1. NiO (R-3m), Sb substituting for Ni, 1 in 14: r²SCAN (remark: doubtful: the moment doesn't fit the electron count, so bands are partly filled on this k-mesh) net spin magnetisation per cell 2.112 μB, largest local magnetic moment (spin contribution) 1.551 μB
2. orthorhombic Mg2Cd2STe3 (Pmm2), Ga(Cd) center (next to 4 Te), site fraction 1/8: HSE06+D3(BJ) (remark: doubtful) net spin magnetisation per cell 1 μB
3. tetragonal SrTiO3 (P4/mmm), vanadium on the titanium site, +1.5% equibiaxial strain parallel to (001), V doping level 25%: r²SCAN net spin magnetisation per cell 1 μB, largest local magnetic moment (spin contribution) 0.715 μB
4. monoclinic YLuTa2O8 (P2), Ti(Ta) center (site 2 of 2), site fraction 1/4: WC net spin magnetisation per cell 0.951 μB, largest local magnetic moment (spin contribution) 0.121 μB
5. rutile NiF2 (P42/mnm), Fe substituting for Ni, 1 in 8: PBEsol (remark: doubtful: the moment doesn't fit the electron count, so bands are partly filled on this k-mesh) net spin magnetisation per cell 2.145 μB, largest local magnetic moment (spin contribution) 3.695 μB
6. YAlN2 (R-3m), Hg substituting for Y, 1 in 7: r²SCAN (remark: doubtful) net spin magnetisation per cell 1 μB
7. SnSiC2 (P63mc), Bi substituting for Sn, 25% Bi: PBE net spin magnetisation per cell 1 μB, largest local magnetic moment (spin contribution) 0.372 μB
8. tetragonal Cs2IBr (I4/mmm), Se(Br) center, (001)-oriented, in-plane biaxial strain of -0.8%, 1 of 8 sites doped: PBE+D3 net spin magnetisation per cell 1 μB, largest local magnetic moment (spin contribution) 0.773 μB